Calculated properties

Compound & System & Functional & Remark & Result \\
\hline
amorphous HfO₂ surface bearing 6.7 OH groups per nm² & Si3H8 adsorbed, 1.19 nm² supercell & r²SCAN+rVV10 & one patch of a glass that a learned potential made & μ_cell(after adsorption) − μ_cell(before adsorption), positive for the positive end outward 0.02 e Å; adsorption-energy ZPE correction 0.03 eV; ΔS_ads^harm at 250 °C, 1 bar -170 J/(mol K) \\
bare Ru(0001) & H2O adsorbed on a full inhibitor layer of benzenethiol (bound by PhSH → C6H5S* + ½ H2; 1.9 per nm²), 1.57 nm² cell & r²SCAN+rVV10 & - & μ_cell(after adsorption) − μ_cell(before adsorption), positive for the positive end outward 0.10 e Å; Δφ on adsorption -0.11 eV; adsorption-energy ZPE correction 0.05 eV; ΔS_ads^harm at 250 °C, 1 bar -113 J/(mol K) \\
W (110), bare & H2 adsorbed on a full inhibitor layer of benzenethiol (bound by PhSH → C6H5S* + ½ H2; 2.0 per nm²), 1.48 nm² supercell & r²SCAN+rVV10 & - & μ_cell(after adsorption) − μ_cell(before adsorption), positive for the positive end outward 0.01 e Å; Δφ on adsorption -0.01 eV; adsorption-energy ZPE correction 0.04 eV; ΔS_ads^harm at 250 °C, 1 bar -65 J/(mol K) \\
methylated amorphous SiO₂ as a model for SiOCH, with 2.8 Si–CH₃ nm⁻² and 1.4 OH nm⁻² & N2H4 adsorbed on a full inhibitor layer of acetic acid (bound by AcOH + OH* → C2H3O2* + H2O; 0.7 per nm²), 1.45 nm² supercell & r²SCAN+rVV10 & one patch of a glass that a learned potential made; the slab may have a lower form & μ_cell(after adsorption) − μ_cell(before adsorption), positive for the positive end outward -0.22 e Å; adsorption-energy ZPE correction 0.11 eV; ΔS_ads^harm at 250 °C, 1 bar -169 J/(mol K) \\
TiN(111):F (one F in each N site of the next layer to grow) & tricarbonyl(2,3-dimethylbutadiene)ruthenium adsorbed, 0.93 nm² supercell & r²SCAN+rVV10 & - & μ_cell(after adsorption) − μ_cell(before adsorption), positive for the positive end outward -0.02 e Å; Δφ on adsorption 0.03 eV; adsorption-energy ZPE correction 0.01 eV; ΔS_ads^harm at 250 °C, 1 bar -188 J/(mol K) \\
Ta (110), bare & tetrakis(dimethylamido)hafnium adsorbed, 1.23 nm² supercell & r²SCAN+rVV10 & - & μ_cell(after adsorption) − μ_cell(before adsorption), positive for the positive end outward 1.21 e Å; Δφ on adsorption -1.81 eV; adsorption-energy ZPE correction 0.03 eV; ΔS_ads^harm at 250 °C, 1 bar -280 J/(mol K) \\